Formula  Case  Functional  Result
aqueous [Co(C6H4O2)2]²⁻  tetrahedral, quartet, ligand bound by 4 phenolic O; ligand, in any protonation state: catecholate  B3LYP-D4/C-PCM with 12 explicit outer waters  mean bond length from Co to the ligand's phenolic O 1.986 Å; number of hydrogen bonds donated to the outer waters 0.00; number of hydrogen bonds accepted from the outer waters 8
[Co(C6H4O2)(H2O)4] (solvent: water)  octahedral, quartet, ligand bound by 2 phenolic O; ligand, in any protonation state: catecholate  B3LYP-D4/C-PCM with 12 explicit outer waters  mean bond length from Co to the ligand's phenolic O 2.069 Å; mean bond length from Co to water 2.168 Å; number of hydrogen bonds donated to the outer waters 8; number of hydrogen bonds accepted from the outer waters 5